First-principles data

Crystal  System  Functional  Remark  Result
H adatom on Mo(110) already carrying 8.0 N atoms/nm²  supercell area of 1.12 nm²  r2SCAN+rVV10//rev-vdW-DF2  the same calculation in rev-vdW-DF2 missed its lab check on clean surfaces  formation energy (against H2(g)) -0.41 eV; change in adsorption energy from the clean surface (positive if weaker) 0.40 eV
N_O defect in a-In-Ga-O (In/Ga = 1/2)  at an O site originally bonded to Ga at 1.79 Å, Ga at 1.83 Å, Fermi level at the conduction band minimum, against ½N2 and ½O2  r2SCAN meta-GGA  a learned potential made the glass; not checked against measurements, and a related check on crystals missed; a single hole may be bound too weakly; one site in one model  formation energy (charge 0) 4.51 eV
interstitial F in amorphous In-Zn oxide (In:Zn = 2:1)  at a site where it rests at charge -1 as a fluoride ion, with F bonded to In at 2.08 Å, In at 2.10 Å, Fermi level at the conduction band minimum, against ½F2  r2SCAN meta-GGA  a learned potential made the glass; not checked against measurements; one site in one model  formation energy (charge -1) -2.68 eV
interstitial H near the interface of SiO2 on Si(001) under 1.5% biaxial tension  0.4 Å into the amorphous SiO2 from interface 1, bonded to 1 Si at charge +1, bonded to 1 H at charge -1, Fermi level at the VBM of Si, against H2 molecules  HSE06 hybrid DFT  one site in one model; includes a wider rearrangement of the stack; not checked against measurements  formation energy (charge +1) -0.08 eV
CH3N(CH)NH2_ads on cobalt (0001)  -  optB88-vdW//rev-vdW-DF2  the same calculation in rev-vdW-DF2 missed its lab check  formation energy (against CH4(g), NH3(g) and H2(g)) 2.95 eV
interstitial H near the Si(001)/Si3N4 interface  7.2 Å into the Si from interface 1, bonded to 2 Si at charge +1, bonded to 1 Si at charge -1, Fermi level at the VBM of Si, against H2 molecules  HISS  one site in one model; not checked against measurements  formation energy (charge +1) 0.59 eV; formation energy (charge 0) 1.77 eV; formation energy (charge -1) 2.75 eV
Ru(Me-amd)(CO)2 adsorbed on Ru(0001)  Me-amd: N,N'-dimethylacetamidinate  RPBE//rev-vdW-DF2  the same calculation in rev-vdW-DF2 missed its lab check  formation energy (against Ru(s), CH4(g), NH3(g), H2O(g) and H2(g)) 8.79 eV
AlH(N(CH3)2)/W(110)  -  r2SCAN+rVV10//rev-vdW-DF2  the same calculation in rev-vdW-DF2 missed its lab check  formation energy (against Al(s), CH4(g), NH3(g) and H2(g)) -0.56 eV